First-principles data

We ran r2SCAN-D4/SMD//B3LYP-D4 on aqueous Si-Si bond cleavage of Si(OH)-Si by HF2⁻ plus NH4⁺, ten-atom silicon cage capped with H, corner site, as on the (111) face (cluster model) (extra explicit H2O: 3, etchant: 1 mol/L, preassociated, mechanism: associative) (remark: this method missed its lab check) and found that its Gibbs energy barrier at 25 °C (largest rise from the reactants or any minimum reached first) is 72.3 kJ/mol and its log10 of the Eyring rate per bond in s⁻¹ (25 °C, 1 mol/L of preassociated etchant) is 0.1.

We ran ωB97M-V/SMD//B3LYP-D4 on the aqueous cleavage of the Si-O bond of Si(OH)3-OSO2OH (a cluster model of SiO2 in sulfuric acid) by OH⁻ with N(CH3)4⁺ (extra explicit H2O: 3, etchant: 1 mol/L, preassociated, mechanism: associative) (remark: this method missed its lab check; rough, as its top isn't a saddle) and found that its Gibbs energy barrier at 25 °C (largest rise from the reactants or any minimum reached first) is 42.9 kJ/mol and its log10 of the Eyring rate per bond in s⁻¹ (25 °C, 1 mol/L of preassociated etchant) is 5.3.